Simulation summary

| formula | symmetry | case | functional | remark | result |
|---|---|---|---|---|---|
| H interstitial in amorphous Ga2O3 | - | mean of the values at the individual sites | HSE06 (relaxed in HSE06) | a learned potential made the glass; not checked against measurements; the RPA puts such levels lower in energy | E_CBM − ε(+1/-1) (hydride only for q = -1) -0.14 eV |
| interstitial O in amorphous InGaZnO4 (cooling rate of 3 × 10¹² K/s) | - | at a site where it rests at charge 0 as a peroxide ion, with O bonded to Zn at 2.08 Å, Ga at 2.20 Å, Zn at 2.21 Å, and O bonded to Ga at 1.93 Å, In at 2.20 Å | HISS | a learned potential made the glass; not checked against measurements, and a related check on crystals missed; a single hole may be bound too weakly; one site in one model; includes a lasting rearrangement of the glass | (2−/−) defect level below the bottom of the conduction band 1.79 eV; (2−/−) defect level above the top of the valence band 1.60 eV |
| F_O defect in a-In-Ga-Zn-O with a cation ratio of In:Ga:Zn = 2:3:1 | - | on a host O site, original nearest neighbours Ga (1.86 Å), Ga (2.06 Å), In (2.20 Å) and In (2.23 Å) | r²SCAN | a learned potential made the glass; not checked against measurements; one site in one model; one of its charges may have a lower form; in a larger cell the conduction band may take its electrons; includes a lasting rearrangement of the glass | (−/+) defect level below the bottom of the conduction band -0.81 eV |
| hydrogen interstitial (H_i) in a-In-Sn-Zn-O with In:Sn:Zn = 4:1:1 | - | 150-atom model no. 5 | HSE | a learned potential made the glass; not checked against measurements; the RPA puts such levels lower in energy | (+1/-1) transition level below the conduction band minimum (most stable site for each charge state, hydride only for charge -1) -1.35 eV; depth of the thermodynamic transition level ε(+1/-1) below the CBM, using the most stable site for each charge -0.94 eV |
| H interstitial in an amorphous Ga-Sn mixed oxide (Ga:Sn = 1:1 by moles of metal) | - | mean of the values at the individual sites | r²SCAN | a learned potential made the glass; not checked against measurements; the RPA puts such levels lower in energy | E_CBM − ε(+1/-1) (hydride only for q = -1) -1.20 eV |
| Si2ON2 | Cmc21, no. 36 | Bi dopant on a Si site (BiSi) | DD-RSH-CAM | spin-orbit coupling matters here, and is left out; a charge may not be stable; an unsure finite-size correction; the carriers may be the host's own; the host's gap may be too wide; this method missed its lab check | (5−/4−) defect level below the bottom of the conduction band 0.25 eV |